Computed values

GGA-PBEsol run on Hf6Al2N (space group Fm-3m) finished: shear modulus = 53 GPa, Young's modulus = 140 GPa
HSE run on In3GaO6 (space group Ia-3) finished: calculated least direct gap = 2.83 eV, calculated band gap with spin-orbit coupling = 2.75 eV
r²SCAN run on Y8CoNi8Bi7 (space group F-43m) finished: energy of formation = -0.60 eV per atom
HSE run on laihunite (Fe3Si2O8) finished: net moment = 0.00 μB per atom
r²SCAN run on Nb2ReMn3 (space group P63/mmc), (11-20) surface finished: surface energy = 2.44 J/m²
HSE run on Zr3GeO8 (space group I-42m) finished: calculated least direct gap = 5.92 eV, calculated band gap with spin-orbit coupling = 5.72 eV
r2SCAN+rVV10 run on BiInTe2 (space group R3m) finished: bulk modulus = 27 GPa
DD-r2SCANH run on LiV3O8 (space group P2_1/m) finished: excess of the least direct gap over the band gap by DD-r2SCANH = 0.17 eV
r²SCAN run on τ-boride Ti3Co20B6 finished: largest atomic moment = 1.52 μB, magnetisation = 0.96 T, size of the spin polarisation at Fermi level = 24 %, lead of parallel spins over the best other order = 62 meV per magnetic atom [expt.: Ti3Co20B6 (phase not stated): saturation moment per atom = 0.469 μB (4.2 K, at 1.8 T)]
r²SCAN run on Hf5C4O (space group I4/m), (001) surface finished: surface energy = 1.79 J/m²
r2SCAN+rVV10 run on Rh7VSe36Cl24 (space group P1) finished: volume = 26.0 Å³ per atom
r2SCAN+rVV10 run on CrNi5 (space group C2/m) (remark: the magnetic order is undecided) finished: largest atomic moment = 2.35 μB, magnetisation = 0.00 T, size of the spin polarisation at Fermi level = 0.00 %, lead of parallel spins over the best other order = -3 meV per magnetic atom
r²SCAN run on Sc2Cu17 (space group R-3m) finished: volume = 12.9 Å³ per atom
the study of a defect in HSE06 (with r2SCAN's lattice and size correction) run on Bi2O3 (space group P-421c), Sn on Bi's site finished: defect's donor level by HSE06, below the conduction-band bottom = 0.54 eV, defect's acceptor level by HSE06, above the valence-band top = 2.21 eV, defect's deepest level by HSE06, from the nearer band edge = 0.54 eV
r2SCAN+rVV10 run on PbInTe2 (space group R-3m), (10-17) surface finished: surface energy = 0.41 J/m²
r²SCAN run on Mg3Nb6O11 (space group P-3m1), (01-12) surface finished: surface energy = 1.76 J/m²
r²SCAN run on Sr3PbI8(100) slab (space group P-1) finished: surface energy = 0.18 J/m²
r²SCAN run on ScPdZn(20-21) slab (space group P-62m) finished: surface energy = 1.36 J/m²
HSEsol run on Al32Ge16Te15Se (space group P-4) finished: net moment = 0.00 μB per atom
r²SCAN run on Er3Cu3Sb4 (space group I-43d) finished: density = 9.17 g/cm³, energy above competing phases = -2 meV/atom
r2SCAN+rVV10 run on Ba2SeO5 (space group I4mm) finished: bulk modulus = 62 GPa
vdW-DF-cx run on AsSe2S (space group P1) finished: density = 4.21 g/cm³, energy above competing phases = 92 meV/atom
HSE06+D3 run on Pt4Te3Cl4 (space group P-1) finished: energy of formation = -0.44 eV per atom
r2SCAN+rVV10 run on Sr7PbBi2O2 (space group I4/mmm) finished: calculated band gap = 0.41 eV